Computed values

r²SCAN+rVV10 gives the reaction OH* + OctSH → C8H17S* + H2O (OctSH = 1-octanethiol) on amorphous Al₂O₃ with 7.2 OH/nm² (2.22 nm² cell) (remark: this method missed its lab check on barriers; a lower path may exist; one patch of a glass that a learned potential made; the slab has a lower form) an activation energy E_a referenced to the adsorbed state of 1.11 eV and a saddle-point energy relative to the isolated reactants of -0.21 eV.
HSE06-D3//r²SCAN+rVV10 gives HfCp(NMe2)3 adsorbed on Si(100)-(2×1), with one F on each dimer atom (coverage 0.85 per nm², reacted: split into HfC9H17N2F (with F from the surface, unbound) and C2H6N (on Si), 1 Hf-N bond opened) (remark: not checked against measurements; other products may be lower) a reactive adsorption energy E_ads vs. gas-phase adsorbate (more negative = stronger binding) of -1.79 eV.
PW6B95-D3(BJ)//ωB97X-D3(BJ) gives the gas-phase protolysis Ti(N(CH3)2)4 + CH3OH → Ti(N(CH3)2)3(CH3O) + HN(CH3)2 (remark: the same calculation in ωB97M-V missed its lab check on activation energies) a singlet TS enthalpy relative to isolated reactants (T = 298 K) of -4.9 kJ/mol.
r²SCAN+rVV10 on r²SCAN geometries gives an excess La atom dissolved in OSG (SiCOH) with 1 methyl : 3 Si (charge 0, mean over cells' lowest sites) (remark: not checked against measurements; the glass is a bond-switching model) a solution energy referenced to bulk La of 0.41 eV and a solution energy relative to an isolated La atom of -3.80 eV.
HSE06 gives O_i defect in amorphous In-Ga-Zn oxide, cation ratio In:Ga:Zn = 4:1:1 (at a site where it rests at charge 0 as a peroxide ion, with O bonded to In at 2.10 Å, In at 2.37 Å, and O bonded to In at 2.23 Å, In at 2.28 Å, Fermi level at the conduction band minimum, against ½O2) (remark: a learned potential made the glass; not checked against measurements, and a related check on crystals missed; one site in one model) an energy required to form the defect in charge state 0 of 0.59 eV and an energy required to form the defect in charge state -2 of -1.26 eV.
HSE06-D3(BJ)//r²SCAN+rVV10 predicts that the reaction O-H* + AlEt3 → O-AlEt2* + C2H6 (AlEt3 = triethylaluminium) on methylated a-SiO₂ representing SiOCH, with surface densities of 2.8 nm⁻² for Si-CH₃ and 1.4 nm⁻² for OH (1.45 nm² cell) (remark: r2SCAN+rVV10 missed its lab check on barriers; one patch of a glass that a learned potential made; the slab may have a lower form) has an activation energy E_a referenced to the adsorbed state of 0.33 eV and a saddle-point energy relative to the isolated reactants of -0.83 eV.
transition-state theory on r²SCAN+rVV10 gives the reaction N-H* + Ru(EtCp)2 → N-Ru(EtCp)* + EtCpH (Ru(EtCp)2 = bis(ethylcyclopentadienyl)ruthenium) at a full inhibitor layer of 1,2,4-triazole (bound by triazole + NH2* → C2H2N3* + NH3; 3.4 per nm²), less one molecule per cell, on amorphous Si3N4 with 4.3 NH2 and 4.3 NH per nm² (1.16 nm² cell, gas at 10 Pa) (remark: not checked against measurements; its edge-sharing tetrahedra may be unusually reactive; one patch of a glass that a learned potential made; the slab has a lower form; with estimated vibrations) a log10 k_des (k_des in s⁻¹) for the gaseous product at 250 °C of 10.9 and a log10 of the reaction probability per surface collision at 250 °C of -24.9.
LAK on r²SCAN geometries gives diamond-structure Ge (Fd-3m) in which B replaces 0.781% of the atoms (N_B = 3.4×10²⁰ cm⁻³) (periodic array of neutral dopants, at the undoped r2SCAN lattice, no spin-orbit coupling, conduction band edge taken at L) (remark: not checked against measurements) a band velocity at E_F normalised to the undoped value after correction for band folding by the dopant array of 0.99, a spectral weight of the band crossing E_F after unfolding of 99 %, a projection of the band onto B atoms at the Fermi surface of 0.7 % and a replaced-atom character of the undoped band at the Fermi surface of 0.8 %.
r²SCAN+rVV10//rev-vdW-DF2 predicts that H atom transfer from adsorbed CH₄ to the Al-terminated Al₃Ta(110) surface, leaving CH₃* (remark: the same calculation in rev-vdW-DF2 missed its lab check) has an E_TS − E_IS, with the adsorbed reactant as initial state of 1.75 eV and a saddle-point energy with respect to the gaseous reactant of 1.61 eV.
B2GP-PLYP-D3(BJ)//ωB97X-D3(BJ) gives the gas-phase dissociative ionization e⁻ + Cu(dmap)2 → Cu(dmap)⁺ + dmap + 2 e⁻ (dmap: 1-dimethylamino-2-propoxo) (remark: not checked against measurements) a 0 K thermochemical limit for the reaction of 10.94 eV.
r²SCAN on r²SCAN+rVV10 geometries gives one Xe atom in a-SiC:H (42 at.% H, Si₄₀C₄₄H₆₀) (at one cell's lowest site, centred 2.87 Å from the nearest atom of the undisturbed glass, closest contact Xe to H 2.90 Å) (remark: not checked against measurements; the glass is a bond-switching model) an incorporation energy relative to the isolated gas species (negative if bound) of 0.00 eV.
rev-vdW-DF2 predicts that SiCl₃ adsorbed on the (111) facet of NiSi₂ with Si as the terminating layer has a Bader charge on the adsorbate (net) of -0.26 e, a ΔΦ upon adsorption (1 adsorbate per 1.15 nm²) of 0.30 eV and a highest harmonic wavenumber of the adsorbate of 535 cm⁻¹.
rev-vdW-DF2 predicts that AlBrI₂ adsorbed on the (110) facet of Al₃Ti with Al as the terminating layer has a shortest Al–Ti bond length between adsorbate and surface of 2.66 angstrom, a shortest Al-Al bond length at the adsorbate/surface interface of 2.88 angstrom, a shortest Br–Al bond length between adsorbate and surface of 2.56 angstrom, a shortest I–Al bond length between adsorbate and surface of 2.87 angstrom, an Al–Br bond length in the adsorbate of 2.56 angstrom and a max. Al-I bond length (adsorbate) of 2.75 angstrom.
r²SCAN-D4//ωB97X-D3(BJ) predicts that the gas-phase dissociative ionization e⁻ + HfCpBr → HfCp + Br⁺ + 2 e⁻ (remark: not checked against measurements; a ground state's spin is unsure) has a 0 K thermochemical limit for the reaction of 16.74 eV.
RPBE//r²SCAN+rVV10 predicts that the reaction SiH3(NSi2H6) → SiH3* + NSi2H6* on bare W(110) (1.13 nm² cell) (remark: not checked against measurements; other bonds change too) has an E(adsorbed products) − E(separated reactants) of -4.03 eV.
RPBE//rev-vdW-DF2 predicts that CH₃C(N)NC(CH₂)CH₂O* → CH₃C(N)NC(CH₂)CHO* + H* on Cu(111) has an E_TS − E_IS, with the adsorbed reactant as initial state of 0.95 eV.
HSE06 ΔSCF on r²SCAN+rVV10 geometries predicts that an N atom (in C2H7HfNO; bonded to 2 C and Hf, and to Hf of the surface) of the adsorbed product of the step (O)2Hf(NMe2)2* + H2O → (O)2Hf(NMe2)(OH)* + HNMe2 (earlier: Hf(NMe2)4 binds at O-H and loses NMe2 as HNMe2, then the grafted group loses NMe2 as HNMe2 to another O-H) on hydroxylated monoclinic HfO2(-111), with 2.3 terminal OH and 2.3 bridging OH per nm² (coverage 0.76 per nm²) (remark: its lab check passed, but had no case like this; the product may have lower forms) has a N 1s binding energy (referenced to the vacuum level of the adsorbate-free surface, calibrated to one measured line) of 403.31 eV.
B3LYP-D4/C-PCM gives the intermediate in the aqueous oxidation of the Ge-H bond of GeH(SiH3)F-H (a cluster model of SiGe) by H2O2 (3 further explicit waters, etchant at 1 mol/L, multistep oxidation; at this point: adduct) a Ge–H_LG distance (LG: leaving group) of 1.535 angstrom, an interatomic distance between Ge and O in the new bond of 2.015 angstrom and an angle between the newly formed bond and the leaving-group bond of 92 °.
r²SCAN+rVV10 gives the reaction In-O + H2O → In-OH + H-O of one molecule with one In-O bond in InGaZnO₄ in non-crystalline form (mean over 3 typical bonds) (remark: this method missed its lab check on reaction energies; a learned potential made the glass; the search is unsure in glasses with a metal; at some sites the attacked bond doesn't fully break; at some sites the search may have missed a lower form) a net reaction energy E_rxn (reference: molecule in vacuum and empty glass matrix, negative values favorable) of 0.70 eV.
a collision-limit estimate on r²SCAN-D4//PBE0-D3(BJ) with Lindemann falloff predicts that the gas-phase reaction Al(N(CH3)2)2(acac) → Al(N(CH3)2)(CH3N)(acac) + CH3 (acac: acetylacetonate) (remark: not checked against measurements) has a log₁₀ k_ub (s⁻¹), upper bound at T = 300 °C and p(N₂) = 100 Pa of -9.8.
HSE06 ΔSCF predicts that a Si atom (bonded to 3 O at 1.61 to 1.63 Å and 1 Ge at 2.40 Å; 0.8 Å into the amorphous SiO2 from the interface) in a stack of unstrained Si₀.₂₅Ge₀.₇₅(001) with an overlayer of SiO₂ (remark: atoms' shifts narrowly missed their lab check; one small model of the interface; the alloy is an ordered stand-in; the frozen core made Si's shifts 12% too large in test molecules; includes this model's interface dipole) has a ΔE_B(Si 2p) referenced to the average line position inside the Si₀.₂₅Ge₀.₇₅ of 2.65 eV.
scalar-relativistic ωB97M-V predicts that an isolated pair of neutral He and Zn atoms (lowest electronic state found, head-on collision, by centre-of-mass energy) (remark: not checked against measurements) has an apsis of the collision at 1000 eV of 0.2253 angstrom and an apsis of the collision at 3000 eV of 0.126 angstrom.
ωB97X-D3(BJ) gives gaseous AlMe2(nPr)⁻ (doublet, anion of: dimethyl(propyl)aluminium) (remark: the ion is at best metastable) a length of the shortest bond between central Al and ligand C of 2.013 angstrom, a longest Al(center)–C(ligand) distance of 2.019 angstrom, a C-Al-C bond angle (min.) of 110 ° and a widest C–Al–C angle of 111 °.
DD-PBE0 on r²SCAN geometries predicts that amorphous Al₂O₃ with one added Al atom (charge +3, Fermi level at mid-gap, mean over cells' lowest sites) (remark: not checked against measurements; a learned potential made the glass) has a solution energy relative to an isolated Al atom of -7.01 eV.
B2GP-PLYP-D3(BJ)//ωB97X-D3(BJ) gives the gas-phase dissociative electron attachment e⁻ + SeMe2 → SeMe + CH3⁻ (remark: not checked against measurements) a 0 K thermochemical limit for the reaction of 2.59 eV.
r²SCAN predicts that an O atom (bonded to 2 In and 2 Zn; 3.10 Å from the defect) at interstitial H (charge -1; as H on metal; nearest metals Zn at 1.6 Å, Zn at 1.7 Å, In at 2.6 Å, In at 2.7 Å and In at 3.5 Å) in amorphous In-Ga-Zn oxide (In:Ga:Zn = 3:1:1) (remark: not checked against measurements; a learned potential made the glass; usually not the lowest form at this charge; includes a lasting rearrangement of the glass; without the cell's charged background, about 0.2 eV higher per unit of positive charge; with the core hole its sign may differ) has an initial-state contribution to the O 1s binding energy shift from the average over O atoms in the defect-free film of 0.26 eV and an O 1s BE shift (initial state only, same atom, defective minus pristine) of -0.04 eV.
optB88-vdW//rev-vdW-DF2 gives adsorbed CO₂ on Al-terminated θ-CuAl₂(001) (remark: the same calculation in rev-vdW-DF2 missed its lab check on binding energies) a harmonic-oscillator adsorption free energy at 10 Pa, 200 °C of -0.38 eV, a harmonic-oscillator adsorption free energy at 10 Pa, 300 °C of -0.13 eV and a harmonic-oscillator adsorption free energy at 10 Pa, 400 °C of 0.12 eV.
rev-vdW-DF2 gives C₂H₅ adsorbed on the (100) facet of RuAl with Al as the terminating layer a shortest C–Al bond length between adsorbate and surface of 2.02 angstrom, a max. C-H bond length (adsorbate) of 1.11 angstrom and a C–C bond length in the adsorbate of 1.53 angstrom.
r²SCAN+rVV10 predicts that a top Hf atom (originally bonded to 6 F) carrying 2 acac (the surface has 2 F fewer) on amorphous HfF₄ (a-HfF₄) (1.39 nm² cell) (remark: a state may be metastable; one site of one small amorphous model) has a Bader atomic charge of Hf of 2.84 e, a Σq_Bader over the ligands of -1.12 e, a Hf atom outward displacement of 0.37 angstrom, a shortest Hf–surface bond length of 2.13 angstrom and a remaining back-bond count of the Hf atom to the surface of 3.
r²SCAN predicts that the H interstitial at the (211) twin boundary of C11b-type WSi₂ (most stable site, one solute atom per 0.85 nm²) has a minimum H-W distance from the solute of 1.86 angstrom, a minimum H-Si distance from the solute of 1.95 angstrom, a Bader partial charge of the H impurity atom of -0.40 e and a volume of the Voronoi polyhedron around the H solute of 9.6 Å³.
ωB97X-D3(BJ) gives gaseous CHI2⁺ (singlet, cation of: diiodomethyl radical) a zero-point energy correction of 0.419 eV.
RPBE gives V_O near the Al₂O₃/GaN(0001) interface (1.1 Å into the amorphous Al2O3 from interface 1, the Ga face, (0001), of GaN against Al2O3, total charge 0, reaction: the O vacancy + H2 → 2 H on its cations) (remark: one path at one site in one model; not checked against measurements) a forward activation energy of 0.44 eV, an E_a,rev of 1.43 eV and a reaction energy of -0.99 eV.